DFT results

HSE06 hybrid DFT predicts that BiNbHf2 (P4/mmm) has a second-order elastic constant C13 of 75.66 GPa, a second-order elastic constant C33 of 223.5 GPa, a second-order elastic constant C44 of 64.69 GPa, a VRH Poisson's ratio of 0.275, a polycrystalline longitudinal elastic wave velocity v_l of 4.101 km s⁻¹ and an isotropic aggregate V_S of 2.286 km s⁻¹.

DFT (PBEsol) gives GaAuSe2 (P42/m) a second-order elastic constant C13 of 5.98 GPa, a second-order elastic constant C33 of 50.74 GPa, a second-order elastic constant C44 of 3.66 GPa, a VRH Poisson's ratio of 0.251, a polycrystalline longitudinal elastic wave velocity v_l of 1.660 km s⁻¹ and an isotropic aggregate V_S of 0.958 km s⁻¹.

HSE06 hybrid DFT gives IrMn2Ge (P4/mmm) a second-order elastic constant C13 of 118.7 GPa, a second-order elastic constant C33 of 212.9 GPa, a second-order elastic constant C44 of 98.07 GPa, a maximum site-projected spin moment of 4.080 μB, a VRH Poisson's ratio of 0.290 and a polycrystalline longitudinal elastic wave velocity v_l of 4.591 km s⁻¹.

DFT (PBEsol) gives SnHf2N (R-3m) a second-order elastic constant C13 of 107.7 GPa, a second-order elastic constant C33 of 249.2 GPa, a second-order elastic constant C44 of 26.21 GPa, a VRH Poisson's ratio of 0.361, a polycrystalline longitudinal elastic wave velocity v_l of 4.208 km s⁻¹ and an isotropic aggregate V_S of 1.965 km s⁻¹.

HSE06 hybrid DFT gives ZnPt2Sc (I4/mmm) a second-order elastic constant C13 of 133.6 GPa, a second-order elastic constant C33 of 246.6 GPa, a second-order elastic constant C44 of 88.72 GPa, a VRH Poisson's ratio of 0.311, a polycrystalline longitudinal elastic wave velocity v_l of 4.487 km s⁻¹ and an isotropic aggregate V_S of 2.351 km s⁻¹.

DFT (PBEsol) predicts that KRb2Cu3P2 (R-3m) has a second-order elastic constant C13 of 21.14 GPa, a second-order elastic constant C33 of 53.08 GPa, a second-order elastic constant C44 of 11.45 GPa, a VRH Poisson's ratio of 0.347, a polycrystalline longitudinal elastic wave velocity v_l of 3.160 km s⁻¹ and an isotropic aggregate V_S of 1.528 km s⁻¹.

DFT (PBEsol) predicts that SbAsN6 (R3) has a second-order elastic constant C13 of 53.39 GPa, a second-order elastic constant C33 of 393.8 GPa, a second-order elastic constant C44 of 68.10 GPa, a VRH Poisson's ratio of 0.295, a polycrystalline longitudinal elastic wave velocity v_l of 5.920 km s⁻¹ and an isotropic aggregate V_S of 3.194 km s⁻¹.

DFT (PBEsol) predicts that Al2NbNi (P4/mmm) has a second-order elastic constant C13 of 116.8 GPa, a second-order elastic constant C33 of 238.5 GPa, a second-order elastic constant C44 of 116.8 GPa, a VRH Poisson's ratio of 0.266, a polycrystalline longitudinal elastic wave velocity v_l of 6.792 km s⁻¹ and an isotropic aggregate V_S of 3.834 km s⁻¹.

DFT (PBEsol) predicts that CdAgRbTe2 (I-4m2) has a second-order elastic constant C13 of 13.98 GPa, a second-order elastic constant C33 of 36.01 GPa, a second-order elastic constant C44 of 4.53 GPa, a VRH Poisson's ratio of 0.348, a polycrystalline longitudinal elastic wave velocity v_l of 2.409 km s⁻¹ and an isotropic aggregate V_S of 1.163 km s⁻¹.

DFT (PBEsol) gives InMg2N (R-3m) a second-order elastic constant C13 of 16.62 GPa, a second-order elastic constant C33 of 105.6 GPa, a second-order elastic constant C44 of 13.45 GPa and a VRH Poisson's ratio of 0.276.

DFT (PBEsol) gives CaCu2SiS4 (I-42m) a second-order elastic constant C13 of 64.23 GPa, a second-order elastic constant C33 of 59.38 GPa, a second-order elastic constant C44 of 24.49 GPa, a VRH Poisson's ratio of 0.393, a polycrystalline longitudinal elastic wave velocity v_l of 5.043 km s⁻¹ and an isotropic aggregate V_S of 2.117 km s⁻¹.

HSE06 hybrid DFT predicts that LiRhSe2 (R-3m) has a second-order elastic constant C13 of 33.33 GPa, a second-order elastic constant C33 of 67.75 GPa, a second-order elastic constant C44 of 16.42 GPa, a VRH Poisson's ratio of 0.302, a polycrystalline longitudinal elastic wave velocity v_l of 3.990 km s⁻¹ and an isotropic aggregate V_S of 2.127 km s⁻¹.